{"compound": "La4Ti2Zn2Bi3AsO4", "space_group": "Fmm2", "method": "SevenNet-l3i5 (machine-learned potential)", "remark": "doubtful: the cell and its end members may not have kept one structure", "energy relative to the composition-weighted average of La2TiZnAs2O2 and La2TiZnBi2O2 in their P-4m2 forms [meV atom⁻¹]": -3.172}
{"compound": "CrMnRh6", "space_group": "P-6m2", "system": "neutral Cr-on-Rh antisite (site 2 of 2), 24-atom cell", "method": "r²SCAN", "average DOS within approximately ±0.4 eV of the Fermi level [states/eV per atom]": 1.157, "degree of spin polarisation around E_F [%]": 39.65, "total spin moment m_s of the cell [μB]": 16.79, "max. atomic spin moment m_s [μB]": 3.856}
{"compound": "tetragonal Au2Yb(110) surface", "space_group": "No. 139", "system": "5.2 Å film", "method": "GGA-PBEsol", "WF [eV]": 3.34}
{"compound": "tetragonal AlMn2Si(100) surface", "space_group": "No. 139", "system": "3.7 Å film", "method": "PBEsol+SOC", "max. atomic spin moment m_s [μB]": 3.024, "largest single-atom μ_orb (magnitude) [μB]": 0.023}
{"compound": "LaB4C4", "space_group": "P-6m2", "method": "WC", "average volume per atom [Å3/atom]": 12.8}
{"compound": "tetragonal Al4GaAg3Ba2", "space_group": "No. 115", "system": "point defect Mg_Ag (4-fold site), 16.7% Mg", "method": "r²SCAN+SOC", "average DOS within approximately ±0.4 eV of the Fermi level [states/eV per atom]": 0.523}
{"compound": "ZrTiTe3", "space_group": "P21/m", "system": "(100) surface, 13.5 Å film", "method": "SCAN+rVV10", "remark": "doubtful: it includes the strain energy of another functional's geometry", "surface energy γ [J/m2]": 0.81}
{"compound": "trigonal Hf2CN4", "space_group": "No. 164", "system": "point defect Zr_Hf, 1 in 8", "method": "DD-PBE0", "calculated maximum bandgap in the neighbourhood of the Fermi energy [eV]": 3.579, "calculated gap between the highest occupied and lowest unoccupied levels [eV]": 3.579}